Calculated properties

A Ga atom (neighbours O at 1.88, 1.93, 2.00 and 2.16 Å; H at 1.55 Å; nearest metal Ga at 2.83 Å; 1.55 Å from the defect) at an O vacancy holding two H (charge +2; as one H on metal and a hydroxyl; the missing O was bonded to 3 Ga; nearest metals Ga at 2.0 Å, Ga at 2.2 Å, Ga at 2.6 Å, Ga at 3.2 Å and Ga at 3.4 Å) in a-In-Ga-O (cation ratio In:Ga = 1:5) was studied in HSE06 on r²SCAN geometries (remark: such values missed their lab check; a learned potential made the glass), where its C_Q(⁷¹Ga) equals -40.6 MHz and its quadrupolar asymmetry equals 0.30.
Within collision-limit rate theory on CCSD(T)//ωB97X-D3(BJ), the gas-phase ligand exchange NbF5 + Al(CH3)2Cl → NbClF4 + Al(CH3)2F (remark: not checked against measurements; no saddle was found, and the real rate may be far lower; the pair may be trapped as a complex) is found to have an upper bound on log10(k_∞/cm³ molecule⁻¹ s⁻¹) at 100 °C of -9.7, an upper bound on log10(k_∞/cm³ molecule⁻¹ s⁻¹) at 200 °C of -9.7, an upper bound on log10(k_∞/cm³ molecule⁻¹ s⁻¹) at 300 °C of -9.6 and an upper bound on log10(k_∞/cm³ molecule⁻¹ s⁻¹) at 400 °C of -9.6.
Within r²SCAN-D4//PBE0-D3(BJ), the gas-phase reaction [LuH3]2 → 2 LuH3 (remark: not checked against measurements) is found to have a dissociation enthalpy ΔH at 298 K of 285.2 kJ mol⁻¹.
an isolated neutral C–Cl atom pair (lowest electronic state found, positive when Cl carries the partial positive charge) was studied in scalar-relativistic r²SCAN, where its dipole moment function μ(R) at R = 0.8 Å equals 2.56 D, its dipole moment function μ(R) at R = 0.9 Å equals 2.72 D, its dipole moment function μ(R) at R = 1 Å equals 2.90 D, its dipole moment function μ(R) at R = 1.1 Å equals 3.02 D, its dipole moment function μ(R) at R = 1.2 Å equals 3.02 D and its dipole moment function μ(R) at R = 1.3 Å equals 2.88 D.
hafnium monosilicide(210) (space group Pnma) (outer planes as cut: Hf2/Si2/Si2/Hf2 at depths of 0.0/0.2/1.9/2.0 Å, axes: 6.9 × 3.8 × 5.2 Å) was studied in optB88-vdW//rev-vdW-DF2 (remark: not checked against measurements), where its γ_surf equals 2.5 J m-2.
SiCl3CH2CHCH2 on the Si-terminated (111) surface of NiSi2 was studied in r²SCAN+rVV10//rev-vdW-DF2 (remark: the same calculation in rev-vdW-DF2 missed its lab check), where its adsorption energy E_ads (negative = bound) equals -1.31 eV and its formation energy w.r.t. CH4(g) + SiH4(g) + HCl(g) + H2(g) equals -0.65 eV.
Within HSE06 on r²SCAN geometries, an O atom (bonded to 2 In, 1 Ga and 1 Zn; 2.59 Å from the defect) at interstitial H (charge +1; as a hydroxyl; nearest metals Zn at 2.2 Å, Zn at 2.3 Å, In at 2.7 Å, In at 2.7 Å and In at 2.8 Å) in amorphous In-Ga-Zn oxide (In:Ga:Zn = 4:1:1) (remark: such values missed their lab check; a learned potential made the glass; includes a lasting rearrangement of the glass) is found to have an oxygen-17 quadrupolar coupling C_Q of 2.45 MHz.
aqueous [Ru(C4H5NO4)(H2O)3]⁺ (octahedral, doublet, ligand bound by 1 amine N and 2 carboxyl O; ligand, in any protonation state: iminodiacetate) was studied in B3LYP-D4/C-PCM with no outer waters, where its Ru–O coordination distance for the bound carboxyl group equals 1.979 Å, its Ru-N(amino) bond length equals 2.074 Å, its length of the shortest Ru–OH₂ bond equals 2.091 Å and its maximum Ru–O(water) bond length equals 2.151 Å.
rhodium (space group Fm-3m) was studied in RPBE (remark: not checked against measurements), where its ballistic conductance per unit area across the (001) plane equals 2.32 ×10¹⁵ S/m², its ballistic conductance per unit area across the (110) plane equals 2.26 ×10¹⁵ S/m², its ballistic conductance per unit area across the (111) plane equals 2.16 ×10¹⁵ S/m² and its ⟨G/A⟩ in the ballistic limit, averaged over all plane normals equals 2.26 ×10¹⁵ S/m².
Within optB88-vdW//r²SCAN+rVV10, the reaction Si-H* + Ru(C6H6)(chd) → Si-Ru(C6H6)(chd·H)* (Ru(C6H6)(chd) = (benzene)(1,3-cyclohexadiene)ruthenium) on Si(100)-(2×1), with one H on each dimer atom (1.18 nm² cell) (remark: r2SCAN+rVV10 missed its lab check on barriers; a lower path may exist) is found to have an activation energy from the adsorbed state of 1.45 eV and an energy of the transition state with respect to the separated reactants of 0.71 eV.
Within CCSD(T)//ωB97X-D3(BJ), the gas-phase ion-pair formation e⁻ + ReH → Re⁺ + H⁻ + e⁻ (remark: not checked against measurements) is found to have a thermochemical threshold E_th(0 K) of 9.01 eV.
Within transition-state theory on optB88-vdW//r²SCAN+rVV10, the reaction Mo(PhEt)2 → Mo(PhEt)* + PhEt* (Mo(PhEt)2 = bis(ethylbenzene)molybdenum) on bare platinum(111) (supercell area 1.07 nm², p_gas = 10 Pa) (remark: r2SCAN+rVV10 missed its lab check on sticking probabilities; a structure isn't fully relaxed; from a constrained structure, not a true saddle; its electronic state is in doubt; with estimated vibrations) is found to have a log10 of the reaction probability per surface collision at 250 °C of 0.0.
the reaction Ir(MeCp)(chd)* → Ir(cyclo[C(CH2)CHCHCHCH])(chd)* + H* on Ir(111) (chd: 1,3-cyclohexadiene) was studied in optB88-vdW//rev-vdW-DF2 (remark: the same calculation in rev-vdW-DF2 missed its lab check), where its intrinsic activation energy of the surface step, from the adsorbed reactant equals 0.71 eV and its transition-state energy referenced to the vapor-phase reactant equals -0.55 eV.
Within HSE06 on r²SCAN geometries, an O atom (bonded to 1 In and 3 Zn at 1.92 to 2.14 Å) in a-In-Zn-O (cation ratio In:Zn = 2:1) (defect-free, melt-quenched sample 2) (remark: such values missed their lab check; a learned potential made the glass) is found to have an oxygen-17 quadrupolar coupling C_Q of 1.45 MHz.
Within PBEsol on rescaled r²SCAN geometries, H trapped at a vacancy of C in TaC (space group Fm-3m) (H next to 6 Ta, including the vacancy's formation, H taken from H2 gas, removed C referred to the pure element) (remark: not checked against measurements) is found to have an E_sol (no ZPE) of 0.29 eV and a dissolution energy with r2SCAN zero-point correction of 0.27 eV.
Within PBE0-D3(BJ)//ωB97X-D3(BJ), gaseous Ti(C5Me5)(OMe) (name: methoxo(pentamethylcyclopentadienyl)titanium) (remark: not checked against measurements; a ground state's spin is unsure; more diffuse functions might bind the anion more) is found to have an adiabatic electron affinity of 0.07 eV and an E(neutral) − E(anion) at the anion's equilibrium geometry of 0.05 eV.
the coincidence interface of RhAl(110) with O-terminated α-quartz SiO2(0001) (10:6 supercell match, relative rotation 0°, with the strain (0.9% and -1.1%) applied to SiO2) was studied in r²SCAN+rVV10 (remark: the same calculation in r2SCAN missed its lab check; an idealized interface; a lower structure may exist; the partner has distorted; the bare oxygen-rich face may have a lower form; its electronic or magnetic state is unsure), where its work of separation, with each side retaining its own interfacial atoms equals 5.46 J m-2.
Within DFT-r2SCAN, N-doped amorphous Ga-Zn-O (one N_O, Ga:Zn = 2:1) (charge +1, as N bonded to an O, with O bonded to Ga at 1.91 Å, Zn at 2.16 Å, and N bonded to Ga at 1.92 Å, Ga at 1.93 Å, Zn at 1.99 Å) (remark: a learned potential made the glass) is found to have an O–N distance of 1.524 Å, a maximum harmonic wavenumber ν̃_max of the defect atoms, host held fixed of 800 cm^-1, a Bader charge q_Bader of that O of -0.87 e and a Bader charge q_Bader of that N of -0.94 e.
A vacancy on O's site in monoclinic HfO2 (space group P21/c) (threefold O site, charge +2, no free-carrier scattering, 1e20 defects/cm³, averaged over directions) was studied in r²SCAN + T-matrix and Boltzmann transport (remark: this method missed its lab check on dopants that give free carriers; the defect's scattering is probably a little low; the host's anharmonic force constants fit less well than usual; a lower structure may have been missed; this charge state may not be the stable one), where its suppression of the phonon thermal conductivity at 300 K equals 18 % and its 300 K thermal resistivity rise due to defects equals 17 m K/kW.
Within rev-vdW-DF2//r²SCAN+rVV10, α-quartz SiO2(0001) (9.7 geminal silanols per nm²) with adsorbed NH3 (adsorbed as the whole molecule, 0.70 per square nanometre) (remark: the same calculation in r2SCAN+rVV10 missed its lab check) is found to have an adsorption energy (negative if bound) of -0.58 eV.
A C atom (bonded to 3 H and N; one of 4 alike) of intact adsorbed SiH2(NMe2)2 on clean (110) surface of NiAl (1.08 nm⁻² coverage) was studied in r²SCAN+rVV10, where its shortest C–H bond length equals 1.09 Å, its length of the longest carbon–hydrogen bond equals 1.10 Å, its bond distance R(C–N) equals 1.45 Å and its height h above the top non-H atom of the adsorbate-free slab equals 3.6 Å.
Within ωB97M-V//ωB97X-D3(BJ), gaseous V(OH)3 (name: trihydroxovanadium) is found to have an E(cation, optimized) − E(cation, neutral geometry) of -0.88 eV and an energy of the relaxed anion relative to the anion at the neutral geometry of -0.64 eV.
Within r²SCAN ΔSCF on r²SCAN+rVV10 geometries, a Si atom (bonded to N of the surface) of reacted SiCl4 (split into Si (on N) and 4 × Cl (on Ta)) on clean c-TaN(100) with a distorted structure (0.65 nm⁻² coverage) (remark: not checked against measurements; the thin slab distorts; the surface is metastable, as it has a lower form; the slab is probably too thin, so it may be 0.4 eV off; other products may be lower) is found to have a ΔE_B(Si 2p3/2) relative to Si bound to 4 Cl in SiCl4(g), with the adsorbate-free work function φ added to the Fermi-referenced E_B of -5.66 eV, an initial-state Si 2p3/2 binding energy shift (vs. Si bound to 4 Cl in gaseous SiCl4, work function of the adsorbate-free surface added) of -3.38 eV and a screening contribution to the Si 2p3/2 binding energy shift with respect to Si bound to 4 Cl in gaseous SiCl4, with the work function of the adsorbate-free surface added of -2.28 eV.
Within optB88-vdW//rev-vdW-DF2, the reaction of adsorbed NH with adsorbed O to give adsorbed OH and adsorbed N on the Si-terminated (10-12) surface of NbSi2 (remark: not checked against measurements; the surface itself rearranges) is found to have a ΔE_rxn (species adsorbed separately) of 0.92 eV.